We ran r2SCAN on Sr2Pd5Zn4 (space group Fmmm) and found that its theoretical density is 7.51 g/cm^3, its decomposition energy ΔEd (compound minus competing phases) is 34 meV atom⁻¹, its cohesive energy per atom is 3.33 eV/atom and its DOS at the Fermi level is 0.35 per eV per atom.

We ran HSE06+D3 on In3GaSb4 (space group P-43m) and found that its E_f is -0.13 eV/atom.

When Sr2Cu3 (space group Cmcm) is calculated with r2SCAN, the theoretical density is 4.93 g/cm^3, the decomposition energy ΔEd (compound minus competing phases) is 40 meV atom⁻¹, the cohesive energy per atom is 3.08 eV/atom and the DOS at the Fermi level is 0.47 per eV per atom.

We ran r2SCAN+rVV10 on KCdGeAs2 (space group P-1) and found that its net magnetic moment μ is 0.00 μB per atom.

We ran r2SCAN on the (20-21) surface of MoIr3 (space group P63/mmc) and found that its WF is 5.17 eV.

We ran r2SCAN on Sc4V23FeGe24 (space group C2) (remark: the magnetic order is undecided) and found that its net magnetic moment μ is 0.05 μB per atom.

When YRh3 (space group P63/mmc) is calculated with r2SCAN (remark: −0.95 eV on another face), the oxygen adsorption energy calculated with the r²SCAN functional is -1.84 eV.

We ran r2SCAN on the Fe2Co5(112) surface (space group C2/m) and found that its oxygen adsorption energy calculated with the r²SCAN functional is -0.55 eV.

We ran r2SCAN on NaScGe2O6 (space group C2/c) and found that its theoretical density is 4.13 g/cm^3, its decomposition energy ΔEd (compound minus competing phases) is -29 meV atom⁻¹ and its cohesive energy per atom is 5.42 eV/atom.

When cubic SrVO3 is calculated with PBEsol, the bulk modulus is 201 GPa.

When the Sr8MnHf7N16(11-1) surface (space group C2/m) is calculated with r2SCAN, the surface energy per unit area is 1.09 J/m2.

When the Mg4PdGa(100) surface (space group F-43m) is calculated with r2SCAN, the surface energy per unit area is 0.98 J/m2.

We ran r2SCAN on Ho2C2Se (space group C2/c) and found that its E_f is -1.12 eV/atom.

When GeCl2F2 (space group C2/c) is calculated with the study of doping limits (r2SCAN+rVV10, against HSE06's band edges), the n-type dopability limit below the conduction-band minimum (CBM) is 0.91 eV and the p-type doping limit relative to the valence band maximum is 0.37 eV.

When Ca2Ni2Zn (space group Immm) is calculated with r2SCAN+rVV10, the net magnetic moment μ is 0.00 μB per atom.

We ran r2SCAN+rVV10 on the LiMgPdSb(110) surface (space group F-43m) and found that its WF is 3.71 eV.

We ran r2SCAN on ThTa2O7 (space group C2/m) and found that its r2SCAN-calculated ε_inf is 4.98.

When the Mg3Nb2O8(110) surface (space group C2/m) is calculated with r2SCAN, the surface energy per unit area is 1.07 J/m2.

When the Nb8Rh(11-20) surface (space group R-3) is calculated with r2SCAN, the surface energy per unit area is 2.57 J/m2.

When Sc7Co2Te2 (space group Imm2) is calculated with r2SCAN, the E_f is -0.59 eV/atom.

When Eu2IrH4 (space group I4/mmm) is calculated with r2SCAN, the atomic volume is 14.5 Å³/atom.

We ran r2SCAN+rVV10 on the Ba8Ag7CuTe8F8(101) surface (space group I-4m2) and found that its surface energy per unit area is 0.61 J/m2.

We ran RPBE on the Pd7B3(11-21) surface (space group P63mc) and found that its surface energy per unit area is 1.21 J/m2.

When Sr3B2N4 (space group Pm-3m) is calculated with r2SCAN, the calculated bandgap is 2.42 eV.